DFT results

We ran DFT-r2SCAN on SrTiP2O8 [P-3] (remark: without LO-TO splitting) and found that its highest phonon wavenumber at q = 0 (without LO–TO splitting) is 1181 cm⁻¹.
When In2Ga2NAs3 [Cm, #8] is calculated with PET-OMAD-S (machine-learned potential), the longitudinal acoustic velocity (polycrystalline average) is 4.501 km s⁻¹, the transverse wave speed c_T in a polycrystalline solid is 2.460 km s⁻¹ and the Debye temperature from elastic wave velocities is 292.4 K.
When Sr2Ge4Te5S [C2/m, #12] is calculated with DFT-r2SCAN (remark: doubtful), the electron band mass is 0.13 m_0.
We ran GW (G0W0@r²SCAN) on YCuSeTe [R-3m, #166] and found that its calculated minimum direct band gap is 2.487 eV.
We ran MACE-MPA-0+D3(BJ) (machine-learned potential) on InCl3 [R-3] (at 3 GPa) and found that its lowest zone-center optical phonon frequency (negative if imaginary) is 68.87 cm⁻¹.
We ran DFT-PBEsol on Ti3VC2N2 [P4mm, #99] (remark: doubtful) and found that its room-temperature resistivity is 37.1 uOhm cm.
When LiScCuAl [F-43m, #216] is calculated with rev-vdW-DF2, the formation energy per atom is -0.38 eV per atom.
When MgZn2S3 [Cmc21] is calculated with r²SCAN+D3(BJ), the calculated minimum direct band gap is 3.249 eV.
When Cd2Zn3STe4 [R3m, #160] is calculated with DFT-r2SCAN, the electron band mass is 0.13 m_0.
We ran DFT-PBEsol on CdZn2S3 [P63mc, #186] (remark: without LO-TO splitting) and found that its highest phonon wavenumber at q = 0 (without LO–TO splitting) is 342 cm⁻¹.
When Ti2MoAl [P4/mmm, #123] is calculated with PET-OMAD-S (machine-learned potential), the bulk modulus K is 133 GPa.
When wurtzite InSb [P63mc] (+1.5% uniaxial strain along [0001], other dimensions held) is calculated with PBE0, the calculated minimum direct band gap is 0.832 eV, the strain energy is 1.261 meV atom⁻¹ and the σ_uniaxial (tensile > 0) is 1.608 GPa. Measurements on unstrained InSb (zincblende, F-43m) find a band gap of 0.17 eV (300 K).